Calculated properties

Compound & Symmetry & System & Method & Remark & Result \\
\hline
ScNi$_{0.5}$Pd$_{1.5}$Sn & Fm$\bar{3}$m, #225 & randomly mixed alloy & r2SCAN & - & average volume per atom 16.9 A^3/atom \\
ZrOsGe & P-62m & (10-10) surface, ending in Zr over Ge & r2SCAN & - & mean of the two principal surface stresses (tension positive) 4.0 N/m \\
monoclinic Sr$_{2}$ZnSbP & P2$_{1}$/m, #11 & substitutional O on the P site & HSE06 & - & ε(+/0) − E$_{v}$ 0.75 eV; E$_{c}$ − ε(+/0) 0.25 eV; ε(0/-) − E$_{v}$ 0.90 eV; E$_{c}$ − ε(0/-) 0.10 eV \\
cubic ScNi$_{2}$Ga intermetallic & Fm$\bar{3}$m, #225 & (111) surface plane, terminated by a half-occupied layer of Sc, with Ni beneath & r2SCAN & - & γ$_{surf}$ 1.84 J/m2 \\
orthorhombic magnesium tantalum sulfide (MgTa$_{2}$S$_{4}$) & Imm2, #44 & (010) surface plane, terminated by a half-occupied layer of Mg, with 2 S beneath & r2SCAN & - & work function φ 4.26 eV \\
monoclinic ZrO2 & P21/c & interstitial Ru & DD-RSH-CAM & further charges may be stable & ε(4+/3+) − E$_{v}$ 1.65 eV; E$_{c}$ − ε(4+/3+) 4.63 eV; ε(3+/2+) − E$_{v}$ 2.29 eV; E$_{c}$ − ε(3+/2+) 3.98 eV; ε(2+/+) − E$_{v}$ 3.49 eV; E$_{c}$ − ε(2+/+) 2.78 eV \\
alpha-alumina & R$\bar{3}$c, #167 & substitutional Ti on the Al site neighboring substitutional Ga on the Al site & PBE0 & - & pair binding energy ($\mathrm{Ga_{Al}}^{0}$ + $\mathrm{Ti_{Al}}^{+}$ ⇌ ($\mathrm{Ga_{Al}}$-$\mathrm{Ti_{Al}}$)$^{+}$, positive if bound) 0.05 eV; pair binding energy ($\mathrm{Ga_{Al}}^{0}$ + $\mathrm{Ti_{Al}}^{0}$ ⇌ ($\mathrm{Ga_{Al}}$-$\mathrm{Ti_{Al}}$)$^{0}$, positive if bound) 0.04 eV; pair binding energy ($\mathrm{Ga_{Al}}^{0}$ + $\mathrm{Ti_{Al}}^{-}$ ⇌ ($\mathrm{Ga_{Al}}$-$\mathrm{Ti_{Al}}$)$^{-}$, positive if bound) 0.03 eV \\
hexagonal La$_{5}$Sb$_{3}$Br (0001) & P6$_{3}$/mcm, #193 & La$_{3}$Sb$_{3}$-terminated, with La$_{2}$Br beneath and, on the other side, La$_{2}$Br-terminated, with La$_{3}$Sb$_{3}$ beneath & r2SCAN+rVV10 & - & surface energy averaged over both terminations 0.93 J/m2; directionally averaged mean tensile surface stress f 0.7 N/m \\